Simulation summary

We ran r2SCAN+rVV10 on the (110) surface plane of Bi$_{16}$O$_7$SF$_{32}$ in P1, #1 and found that its specific surface energy is 0.53 J/m².